Calculated properties

compound & system & method & remark & result \\
\hline
ZrCp(NMe2)3 adsorbed on amorphous HfO2 with 6.7 OH per nm² & molecular adsorbate, areal density 0.84 nm⁻² & r2SCAN+rVV10 & one small patch, and a learned potential made the glass; a bond of the surface opens & surface deformation energy 1.02 eV; adsorbate deformation energy 1.47 eV; ΔE_int of the deformed adsorbate and slab -4.13 eV; adsorption energy contribution from nonlocal vdW correlation -0.67 eV \\
PhSH adsorbed on TiN(111), with a full layer of O in the places of the next N & molecular adsorbate, areal density 1.08 nm⁻² & r2SCAN+rVV10 & an idealized termination & surface deformation energy 0.02 eV; adsorbate deformation energy 0.00 eV; ΔE_int of the deformed adsorbate and slab -0.70 eV; adsorption energy contribution from nonlocal vdW correlation -0.49 eV \\
ClF₃/Si(100)-(2×1) with NH₂ and H on opposite ends of each dimer and every NH₂ on the same side of the row & molecular adsorbate, areal density 0.85 nm⁻² & r2SCAN+rVV10 & at best metastable, as a reacted form is lower in r2SCAN+rVV10 & surface deformation energy 0.33 eV; adsorbate deformation energy 0.59 eV; ΔE_int of the deformed adsorbate and slab -2.13 eV; adsorption energy contribution from nonlocal vdW correlation -0.22 eV; ΔZPVE upon adsorption 0.00 eV; harmonic wavenumber of the highest-frequency adsorbate mode 565 cm^-1 \\
Hf(OMe)4 adsorbed on β-Si3N4(0001) with 6.0 NH2 and 6.0 NH per nm² & molecular adsorbate, areal density 0.67 nm⁻² & r2SCAN+rVV10 & - & surface deformation energy 0.38 eV; adsorbate deformation energy 0.68 eV; ΔE_int of the deformed adsorbate and slab -2.30 eV; adsorption energy contribution from nonlocal vdW correlation -0.48 eV \\
bare Ta(110) surface with adsorbed ethanethiol & molecular adsorbate, areal density 0.81 nm⁻² & r2SCAN+rVV10 & at best metastable, as a reacted form is lower in r2SCAN+rVV10 & surface deformation energy 0.10 eV; adsorbate deformation energy 0.03 eV; ΔE_int of the deformed adsorbate and slab -2.09 eV; adsorption energy contribution from nonlocal vdW correlation -0.36 eV \\
1,2,4-triazole adsorbed on amorphous Si2N2O with 1.7 NH2, 3.4 OH and 3.4 NH per nm² & molecular adsorbate, areal density 0.85 nm⁻² & r2SCAN+rVV10 & one small patch, and a learned potential made the glass; the surface is metastable, as it has a lower form & surface deformation energy 0.27 eV; adsorbate deformation energy 0.04 eV; ΔE_int of the deformed adsorbate and slab -1.17 eV; adsorption energy contribution from nonlocal vdW correlation -0.19 eV \\
clean Si-Co-Si trilayer-terminated CoSi₂(111) with adsorbed HfCl₄ & molecular adsorbate, areal density 0.91 nm⁻² & r2SCAN+rVV10 & at best metastable, as a reacted form is lower in r2SCAN+rVV10 & surface deformation energy 0.21 eV; adsorbate deformation energy 2.15 eV; ΔE_int of the deformed adsorbate and slab -3.53 eV; adsorption energy contribution from nonlocal vdW correlation -0.60 eV; ΔZPVE upon adsorption 0.01 eV; harmonic wavenumber of the highest-frequency adsorbate mode 369 cm^-1 \\
SiH₃(NiPr₂) on clean Mo(110) & molecular adsorbate, areal density 0.89 nm⁻² & r2SCAN+rVV10 & at best metastable, as a reacted form is lower in r2SCAN+rVV10 & surface deformation energy 0.18 eV; adsorbate deformation energy 2.41 eV; ΔE_int of the deformed adsorbate and slab -5.76 eV; adsorption energy contribution from nonlocal vdW correlation -0.87 eV \\